compound, case, functional, remark, vibrational frequency in the harmonic approximation [cm⁻¹]
"SiO2(101) (α-cristobalite, 4.9 single silanols/nm²)", "band of the Si-O stretch of OH bonded to Si (mixed with the bend of OH bonded to Si; motion of the slab's own bonds; the lower in wavenumber of 2 such; one mode per cell) at the reacting site after the step O-HfCl3* + H2O2 → O-HfCl2(OOH)* + HCl (earlier: HfCl4 binds at O-H and loses Cl as HCl), supercell cross-section 1.6 nm²", rev-vdW-DF2, such values missed their lab check in r2SCAN+rVV10; the product may have lower forms, 879